Simulation summary

r²SCAN+SOC run on Hf7C3 [R-3m], neutral hafnium vacancy (site 2 of 4), 30-site supercell, μ_Hf at the Hf-rich limit (remark: doubtful: it includes the strain energy of another functional's geometry) finished: formation energy = 7.64 eV
r²SCAN run on Pt2Cu4Al9 [R3], neutral aluminum vacancy (site 5 of 5), 30-atom cell, chemical potentials of the pure elements finished: formation energy = 1.35 eV
PET-MAD-S 1.6 (machine-learned potential) run on La3TiPd12 [P4/mmm], neutral palladium vacancy (site 3 of 5), 32-atom cell, chemical potentials of the pure elements finished: formation energy = 1.43 eV
PBEsol run on Y5Bi4Te [I4/m], neutral tellurium-on-yttrium antisite defect (next to 4 Bi and 2 Te), 30-atom cell, chemical potentials of the pure elements (remark: doubtful) finished: formation energy = 3.88 eV
PBEsol run on Ca6MoO8 [Fm-3m], neutral molybdenum interstitial, 30-atom cell, chemical potentials of the pure elements finished: formation energy = 3.14 eV
MACE-MPA-0 (machine-learned potential) run on Mg5Zn2In [Fmmm], neutral magnesium interstitial, 32-atom cell, chemical potentials of the pure elements (remark: doubtful: the cell, or its vacuum, may be too small for this result) finished: formation energy = 0.61 eV
PBEsol run on ZrRh8Sb2 [Immm], neutral antimony vacancy, 33-atom cell, chemical potentials of the pure elements finished: formation energy = 4.17 eV
r²SCAN+SOC run on CaAuZnGa2 [Imm2], neutral calcium-on-gallium antisite defect (4-fold site), 25-atom cell, chemical potentials of the pure elements (remark: doubtful: it includes the strain energy of another functional's geometry) finished: formation energy = 0.75 eV
optPBE-vdW run on InGa7As8 [Pm], neutral hydrogen interstitial, 32-atom cell, chemical potentials of the pure elements (remark: doubtful: it includes the strain energy of another functional's geometry) finished: formation energy = 1.80 eV
PBEsol run on MgIr4NiGa2 [P4/mmm], neutral iridium-on-nickel antisite defect, 32-atom cell, chemical potentials of the pure elements finished: formation energy = 1.13 eV
PET-MAD-S 1.6+D3(BJ) (machine-learned potential) run on HfZrSSe3 [P-3m1], neutral zirconium-on-hafnium antisite defect, 48-atom cell, chemical potentials of the pure elements finished: formation energy = -0.06 eV
PBEsol run on rock-salt ScN [Fm-3m], neutral N interstitial, 32-atom cell, Sc-rich (remark: doubtful: a missing or small moment may come from starting with too little spin, or none) finished: formation energy = 8.08 eV
r²SCAN+D4 run on Cd6STe5 [P3m1], neutral cadmium vacancy (site 4 of 6), 36-atom cell, chemical potentials of the pure elements finished: formation energy = 2.80 eV
PBEsol run on Fe3Al4 [C2/m], neutral iron vacancy (next to 7 Al and 5 Fe), 42-site supercell, μ_Al at the Al-rich limit finished: formation energy = 0.71 eV
LDA run on CaMg5P4 [P-3m1], neutral Mg vacancy (site 1 of 3), 40-atom cell, from the pure elements finished: formation energy = 3.48 eV
HSE06 run on Ba2As [Fm-3m], neutral arsenic vacancy, 24-site supercell, μ_As at the As-rich limit (remark: doubtful: it includes the strain energy of another functional's geometry) finished: formation energy = 3.93 eV